ordered Ga1.5Al0.5BN3 [Cm], pressure: 8 GPa / DFT-PBEsol / cell length a 10.97 Å / unit cell dimension b 2.939 Å / unit-cell parameter c 6.950 Å / density 5.254 g cm⁻³ / mean nearest-neighbour (NN) spacing 1.688 Å / minimum distance from N to its nearest neighbors 1.534 Å
CdZn5O6 [P3m1], pressure: 8 GPa / DFT-PBE / cell length a 3.260 Å / unit-cell parameter c 16.11 Å / density 5.995 g cm⁻³ / mean nearest-neighbour (NN) spacing 1.977 Å
GeBiSbTe4, isolated sheet / DFT (LDA) / cell length a 4.200 Å / mean nearest-neighbour (NN) spacing 2.955 Å / thickness t measured between outermost atomic centres 10.96 Å
Sr3AgVO6 [R-3c] / PBE+U / cell length a 9.613 Å / unit-cell parameter c 11.86 Å
NbW [Cmmm], pressure: 9 GPa / DFT-PBE / cell length a 3.191 Å / unit cell dimension b 4.501 Å / unit-cell parameter c 4.549 Å / density 14.06 g cm⁻³ / mean nearest-neighbour (NN) spacing 2.759 Å / minimum distance from Nb to its nearest neighbors 2.759 Å
ordered Sn0.1Ge0.6Si0.3 [Cm] / DFT-PBEsol / cell length a 13.31 Å / unit cell dimension b 4.013 Å / unit-cell parameter c 9.850 Å / density 4.633 g cm⁻³ / mean nearest-neighbour (NN) spacing 2.424 Å / ∠(a, c) of the conventional cell 119.5 deg
ordered SrClBr0.5I0.5 [R3m], +1.2% equibiaxial strain in (0001) / DFT-PBE / cell length a 4.884 Å / unit-cell parameter c 31.10 Å / density 3.511 g cm⁻³ / mean nearest-neighbour (NN) spacing 3.071 Å / minimum distance from Cl to its nearest neighbors 2.957 Å / maximum first-shell bond length around chlorine 2.958 Å
W3GeSi5 [Fmm2], +3% biaxial strain in the (001) plane / DFT-PBEsol / cell length a 4.692 Å / unit cell dimension b 14.08 Å / unit-cell parameter c 7.797 Å / density 9.863 g cm⁻³ / mean nearest-neighbour (NN) spacing 2.580 Å / minimum distance from Ge to its nearest neighbors 2.579 Å
NbW3S3Se5 [Pm] / PBE+D3(BJ) / cell length a 5.661 Å / unit cell dimension b 3.270 Å / unit-cell parameter c 12.47 Å / density 8.169 g cm⁻³ / mean nearest-neighbour (NN) spacing 2.464 Å / ∠(a, c) of the conventional cell 90.55 deg
ordered Ge0.25Si0.75C [Pmm2], -2% equibiaxial strain in (001) / r2SCAN+rVV10 / cell length a 2.550 Å / unit cell dimension b 2.796 Å / unit-cell parameter c 12.23 Å / density 3.904 g cm⁻³ / mean nearest-neighbour (NN) spacing 1.855 Å / minimum distance from C to its nearest neighbors 1.534 Å
NiAg11Sn3Sb [Pm], -1% equibiaxial strain in (100) / DFT-r2SCAN / cell length a 5.233 Å / unit cell dimension b 4.699 Å / unit-cell parameter c 11.96 Å / density 9.732 g cm⁻³ / mean nearest-neighbour (NN) spacing 2.837 Å / minimum distance from Sb to its nearest neighbors 2.624 Å
Os2Fe3C [P4_12_12] / DFT-PBE / cell length a 6.511 Å / unit-cell parameter c 6.491 Å
W2Si3C5 [R3m], -1% strain applied along the [0001] axis / DFT-PBEsol / cell length a 3.105 Å / unit-cell parameter c 40.23 Å / density 7.594 g cm⁻³ / mean nearest-neighbour (NN) spacing 1.921 Å / minimum distance from C to its nearest neighbors 1.885 Å / maximum first-shell bond length around carbon 2.088 Å
tin(IV) oxide [P3_121], pressure: 5 GPa / DFT-PBE / cell length a 4.972 Å / unit-cell parameter c 6.055 Å / density 5.791 g cm⁻³ / mean nearest-neighbour (NN) spacing 1.959 Å / avg. NN distance at the Sn site (4 neighbors) 1.969 Å; vs expt.: SnO2 (P42/mnm) at ambient pressure: density = 6.99 g/cm³
CuGaAsCl [I2_12_12_1] / DFT-PBE / cell length a 5.794 Å / unit-cell parameter c 10.76 Å / density 4.361 g cm⁻³ / mean nearest-neighbour (NN) spacing 2.417 Å
ordered In0.5Al0.25Ga0.25N [Cm], -0.5% equibiaxial strain in (100) / DFT-PBEsol / cell length a 12.26 Å / unit cell dimension b 3.309 Å / unit-cell parameter c 5.778 Å / density 6.116 g cm⁻³ / mean nearest-neighbour (NN) spacing 1.970 Å / minimum distance from Ga to its nearest neighbors 1.954 Å